DFT results

compound	symmetry	functional	distance to the next valence band [eV]
tetragonal Ba2Ca2P2O	No. 139	r2SCAN+rVV10	0.00
trigonal RbHgRhF6	No. 149	r2SCAN meta-GGA	0.00
triclinic C24H14O4	No. 2	r2SCAN+rVV10	0.24
InAl7N8	Cm	r2SCAN meta-GGA	0.00
K4CdO3	Cc	r2SCAN meta-GGA	0.03
trigonal Ba2CaH6	No. 164	r2SCAN meta-GGA	1.10
ThSe2	Pnma	r2SCAN+rVV10	0.04
orthorhombic SrAl2S4	No. 66	r2SCAN meta-GGA	0.00
AuScSnS3	Pnma	r2SCAN meta-GGA	0.02
orthorhombic Na3BaSr2As2P	No. 38	r2SCAN+rVV10	0.18
monoclinic KNa2Ag3Cl6	No. 12	r2SCAN+rVV10	0.08
monoclinic Ta2Ir2SnSi	No. 6	r2SCAN meta-GGA	0.01
Rb2Cu2ThTe4	C2/m	r2SCAN+rVV10	0.20
orthorhombic Y3InS6	No. 36	r2SCAN meta-GGA	0.19
trigonal HgHfS2	No. 156	r2SCAN+rVV10	2.91
Y3BiO6	R-3	r2SCAN meta-GGA	0.43
monoclinic Tl2Ag2ZrSe4	No. 12	r2SCAN+rVV10	0.18
triclinic C12H12F4O8Zn	No. 2	r2SCAN+rVV10	0.17
orthorhombic CaYAuTe3	No. 63	r2SCAN+rVV10	0.00
Na3Sc2SbSe6	C2/m	r2SCAN meta-GGA	0.56
monoclinic C12H12N2S2	No. 14	r2SCAN+rVV10	0.00
xenotime HoPO4	-	r2SCAN meta-GGA	0.06
triclinic C11H14OS	No. 2	r2SCAN+rVV10	0.44
monoclinic Na3TmY2S6	No. 12	r2SCAN meta-GGA	0.00
trigonal CsPd2Te3	No. 164	r2SCAN+rVV10	0.40
tetragonal SnGeO4	No. 109	r2SCAN meta-GGA	0.63
Fr2SbCl5	I4mm	r2SCAN+rVV10	0.98
orthorhombic PrY3V4O16	No. 21	r2SCAN meta-GGA	0.02
cubic Ir3Si7	No. 229	r2SCAN meta-GGA	0.00
orthorhombic TeS7Cl2	No. 62	r2SCAN+rVV10	0.00
monoclinic BP4S3Br3	No. 11	r2SCAN+rVV10	0.00
orthorhombic SrCa2ZnSe4	No. 63	r2SCAN+rVV10	0.10